* alpha-Al₂O₃ (space group #167), Al-site Y neighboring Al-site Mg, charge +1, spin 1, about C1 symmetry, nucleus: Y with 8 O at 2.07 to 3.04 Å, part of the defect, 3.11 Å from the atom with the most spin: DFT-HSE06 (remark: the isotropic part lacks core polarization) principal ⁸⁹Y hyperfine value (smallest in size) -6.15 MHz, principal ⁸⁹Y hyperfine value (middle in size) -6.18 MHz, principal ⁸⁹Y hyperfine value (largest in size) -13.0 MHz
* (110) surface of silicon with every outermost atom terminated by a single hydrogen atom, etch step Cl2(g) → Cl (on a further Si) + Cl (on the site's own Si and its neighbour Si), with the surface's Si-Si and Si-Si parted (the first reaction of Cl2 near the Si-Si back bond of (*Si)(*SiH)2SiCl), supercell cross-section 1.25 nm²: HSE06-D3(BJ)//r2SCAN+rVV10 (remark: not checked against measurements) adsorption energy before reaction (negative if bound) -0.21 eV, reaction energy (from the separated reactants to the product) -0.59 eV
* gaseous Ph, name: phenyl radical: binary-encounter-Bethe (BEB) theory on G0W0 levels//ωB97X-D3(BJ) (remark: not checked against measurements) electron-impact ionization rate coefficient (Maxwellian electrons, kT = 2 eV) 4.6e-16 m³/s, electron-impact ionization rate coefficient (Maxwellian electrons, kT = 3 eV) 3.3e-15 m³/s, electron-impact ionization rate coefficient (Maxwellian electrons, kT = 5 eV) 2e-14 m³/s, electron-impact ionization rate coefficient (Maxwellian electrons, kT = 10 eV) 9.8e-14 m³/s
* 8-formula-unit perovskite SrZrO₃ cell containing 1 Zn in place of Zr and 1 vacant O site, most stable configuration found, fully relaxed, P1 symmetry, pseudocubic a ≤ b ≤ c, clamped single-domain values at 0 K: DFT-PBEsol (remark: the same calculation in r2SCAN+rVV10 missed its lab check; the cell is polar, so this may be a frozen ferroelectric's response) mean static permittivity 31.6, static permittivity along a 34.8, static permittivity along b 30.4, static permittivity along c 29.7
* VSi2 (space group P6222), C40 structure, in shear on (0001) along [01-10], other stresses relaxed: RPBE true shear stress (at 21% shear strain) 21.6 GPa, true shear stress (at 22.8% shear strain) 20.9 GPa, true shear stress (at 24.5% shear strain) 17.8 GPa
* CH₃C(CH₂)CH₃* dissociation to CH₃C(CH)CH₃* and H* on Mo/Si-terminated t-MoSi₂(110): optB88-vdW//rev-vdW-DF2 (remark: not checked against measurements) reaction energy (each species adsorbed separately) 0.18 eV
* Ni(Me-amd) adsorbed on Si-terminated NiSi2(111) precovered with 15.6 Ni per nm², 1.15 nm² cell, Me-amd: N,N'-dimethylacetamidinate: r2SCAN+rVV10//rev-vdW-DF2 (remark: the same calculation in rev-vdW-DF2 missed its lab check on clean surfaces) formation energy (against Ni(s), CH4(g), NH3(g) and H2(g)) 3.87 eV, change in adsorption energy from the clean surface (positive if weaker) 1.06 eV
* pristine (111) facet of Au, ordered monolayer of the thiol C6H5F9S (R-SH → RS* + ½ H2, R = 1H,1H,2H,2H-perfluorohexyl), surface density 2.75 molecules per nm², 1 in each cell: rev-vdW-DF2 (remark: not checked against measurements; without the herringbone reconstruction) work function of the uncoated surface 5.48 eV
* monoclinic O₂Zr, interstitial N atom, total magnetic moment 0 μB for q = -1 and 1 μB for q = -2: DD-r2SCAN (remark: a lower electronic state was found; one charge is never the lowest (negative U); one vibration describes it poorly; the carrier changes its orbital on the way; the host also self-traps holes; from an extrapolated curve; such barriers missed their lab check, and real ones can be far lower) Marcus capture barrier (hole capture at charge -2) 0.17 eV
* monoclinic HfO₂, interstitial H atom neighboring Hf-site Nb, charge -1, spin 1/2, about C1 symmetry, nucleus: H with 1 Nb at 1.76 Å and 1 Hf at 2.26 Å, part of the defect, 1.76 Å from the atom with the most spin: r2SCAN on HSE06 geometries isotropic ¹H hyperfine coupling a -46.6 MHz, axial ¹H hyperfine coupling b (A∥ = a + 2b) 8.87 MHz, net spin on the atom (in its Voronoi cell) -0.007 electrons
* Si-Si bond-cleavage reaction of Si(OH)₃-SiH₂PH₂ with OH⁻ in aqueous medium (P-doped Si cluster model), microsolvated by 3 extra waters, 1 mol/L etchant, associative route: LC-ωPBE-D3(BJ)/SMD//B3LYP-D4 (remark: this method missed its lab check; the change with temperature is unreliable) log10 of the Eyring rate per bond in s⁻¹ (80 °C, 1 mol/L of etchant) 4.4
* clean GaAs(111)A-(2×2) surface, reaction H2O(g) → OH* + H* (dissociative adsorption; OH goes to the Ga atom and H to the As atom) at two bonded surface atoms (bare Ga and bare As), periodic surface cell, 1.66 nm²: transition-state theory on rev-vdW-DF2//r2SCAN+rVV10 (remark: r2SCAN+rVV10 missed its lab check on barriers) log10 of the rate of crossing the barrier in s⁻¹ (from the gas at 1 Torr, per free site, 400 °C) -3.3, log10 of the rate of crossing the barrier in s⁻¹ (from the gas at 1 Torr, per free site, 550 °C) -2.1, log10 of the rate of crossing the barrier in s⁻¹ (from the gas at 1 Torr, per free site, 700 °C) -1.3, log10 of the rate constant of crossing the barrier in s⁻¹ (from the adsorbed state, 400 °C) 4.0, log10 of the rate constant of crossing the barrier in s⁻¹ (from the adsorbed state, 550 °C) 5.5, log10 of the rate constant of crossing the barrier in s⁻¹ (from the adsorbed state, 700 °C) 6.5
* amorphous oxide of In and Zn in the atomic ratio 1:5, Zn atom (bonded to 4 O; 3.48 Å from the defect) at an O vacancy (charge +2; the missing O was bonded to 1 In and 3 Zn; nearest metals Zn at 2.2 Å, In at 2.3 Å, Zn at 2.3 Å, Zn at 2.5 Å and Zn at 3.3 Å): DFT-r2SCAN (remark: such values missed their lab check; a learned potential made the glass; the sign means little, as η is near 1) quadrupole coupling C_Q of ⁶⁷Zn 11.0 MHz, field-gradient asymmetry η 0.95
* P-for-Si substitution near the SiO₂/Si₃N₄ interface, mixed N/O coordination (1 N, 3 O), 0.9 Å inside a-SiO₂ from interface 2: DFT-HSE06 (remark: one site in one model) net spin moment (charge state -1) 0.00 μB, length of the P atom's shortest bond, to O (charge state -1) 1.619 Å, intrinsic atomic orbital (IAO) charge of the P atom (charge state -1) 1.21 e
* (0001) LaF₃ surface, ligand transfer F* + Ga(CH3)3 → CH3* + GaF(CH3)2, which hands CH3 to a top La atom (originally bonded to 9 F), 1.33 nm^2 surface supercell: HSE06-D3(BJ)//r2SCAN+rVV10 (remark: not checked against measurements) adsorption energy before reaction (negative if bound) -1.10 eV, reaction energy (from the separated reactants to the adsorbed products, before desorption) 0.56 eV
* polar orthorhombic (Pca21) Hf0.5Zr0.5O2 with Sn on 6.25% of the cation sites, (111) film at +2% biaxial strain, one quasi-random Hf15Zr15Sn2O64 cell: r2SCAN+rVV10 (remark: not checked against measurements) mean static permittivity (at fixed strain) 25.1, static permittivity normal to the film (at fixed strain) 23.3, mean optical permittivity 4.85, static permittivity along the long axis a (at fixed strain) 20.1, static permittivity along b (at fixed strain) 27.0, static permittivity along the polar axis c (at fixed strain) 28.1